First-principles data

Task: estimate the r2SCAN+SOC result for the (110) surface of ScW in P4/nmm (9.1 Å film).
Answer: WF 3.9 eV

Q: What does r²SCAN give for B2Mn2Zr (100) in I4/mmm (d_slab = 8.4 Å)?
A: The mean NN distance is 2.092 angstrom, the slab thickness between the outermost nuclei is 7.259 angstrom and the separation of the closest pair of atoms is 1.666 angstrom.

Q: What does r²SCAN give for CuKS (001) in Pnma (d_slab = 9.3 Å)?
A: The conduction band minimum below the vacuum level is 2.2 eV.

Q: What does TM give for Al3Ge2MnY3 in P-62m (remark: doubtful: it includes the strain energy of another functional's geometry)?
A: The enthalpy of formation is -0.7 eV atom⁻¹.

Q: What does HSE give for a chlorine dopant on a fluorine site in AgCrF2Te in P2/m (1 out of 12) (remark: doubtful: it includes the strain energy of another functional's geometry)?
A: The substitution energy is 2.6 eV.

Task: estimate the r2SCAN+D3(BJ) result for an iron dopant on an antimony site (3-fold site) in AsS2Sb2 in C2/m (1 out of 12).
Answer: substitution energy 1.6 eV

Task: estimate the r²SCAN result for a neutral P-on-Ga antisite (site 2 of 4) in Ga4NP3 in P3m1 (32-atom cell) (remark: doubtful: a label or description may not fit the structure that was computed).
Answer: average outward movement of the atoms coordinating the defect site -0.338 angstrom

Task: estimate the r²SCAN result for Lu substituting for Sc in Sc3C2 in R-3c (1 in 18) (remark: doubtful: the cells may differ in a second way, such as a distortion that only some of them made, so their differences needn't come from the stated change).
Answer: density of electronic states g(E) within roughly 0.4 eV on either side of the Fermi level 0.592 states/eV per atom